Computed values

Al2GaN4Y (space group I4/mmm) by PBEsol → formation energy -0.93 eV/atom
manganese gallium nitride (Mn3GaN) (space group Pm-3m) by PBEsol → formation energy -0.43 eV/atom
KCdI3 (space group Pm-3m) by r2SCAN → formation energy -1.15 eV/atom
Al5Co2MnPtIr (space group Pm) by LDA (remark: doubtful: it includes the strain energy of another functional's geometry) → formation energy -0.71 eV/atom
CNb3O2 (space group P-3m1) by PBE (remark: doubtful: it includes the strain energy of another functional's geometry) → formation energy -1.22 eV/atom
titanium monosilicide (TiSi) (space group Cmmm) by MACE-MPA-0 (machine-learned potential) → formation energy -0.54 eV/atom; vs measured: TiSi (Pnma): formation enthalpy -159 kJ/mol
Lu2O9Sc3Y (space group P3m1) by PBEsol → formation energy -3.55 eV/atom
GeSiZr2 (space group Pmmm) by MACE-MPA-0 (machine-learned potential) → formation energy -0.58 eV/atom